Calculated properties

crystal & symmetry & functional & volumetric mass density [g/cm^3] & mean nearest-neighbour distance [Å] & a-axis length [Å] & cell length c [Å] & mean Nb-site bond distance (CN = 6) [Å] \\
\hline
BaNbSbO6 & P312, #149 & r2SCAN & 5.234 & 2.074 & 5.371 & 5.690 & 1.999 \\